Computed values

Compound; Space group; Case; Theory; Result; experiment
MgZnO2; P4/nmm; 2 + 2 superlattice; rigid-ion Morse (force field); compression modulus 178 GPa; -
Ti6TeS; Amm2; 1 + 1 superlattice; r²SCAN+SOC; DOS near E_F (about ±0.4 eV) 0.819 states/eV per atom; -
hcp Ag; P63/mmc; -; SevenNet-l3i5 (machine-learned potential); "Hill shear modulus 21.95 GPa; VRH Young's modulus 60.97 GPa; stiffness matrix element C11 124.3 GPa; stiffness matrix element C12 81.27 GPa; stiffness matrix element C13 71.45 GPa; stiffness matrix element C33 128.4 GPa"; "Ag (Fm-3m): shear modulus = 28 GPa (approximate); Ag (fcc, Fm-3m): Young's modulus = 76 GPa"
TiTaV2Ge2; P4mm; -; r²SCAN-L; calculated energy gap 0.00 eV; -